When LiAgS in F-43m is calculated with MS2, the Poisson's ratio (Hill average) is 0.364, the longitudinal speed of sound in a polycrystal is 4.206 km/s, the transverse speed of sound in a polycrystal is 1.944 km/s and the elastic Debye temperature is 249.9 K. When SrO (Fm-3m) is measured, the Poisson's ratio is 0.21 (cubic, polycrystal, 293 K), the longitudinal speed of sound is 5.761 km/s (240 K, Hill average of single-crystal elastic constants), the transverse speed of sound is 3.435 km/s (rock salt, single crystal, 298 K, Hill average from single-crystal constants, ultrasonic pulse) and the Debye temperature is 438.1 K (rock salt, 298 K, from elastic constants, Hill average of single-crystal elastic constants, ultrasonic pulse). When rock-salt SrO in Fm-3m is calculated with r2SCAN+D3(BJ), the Poisson's ratio (Hill average) is 0.235, the longitudinal speed of sound in a polycrystal is 5.958 km/s, the transverse speed of sound in a polycrystal is 3.505 km/s and the elastic Debye temperature is 449.2 K.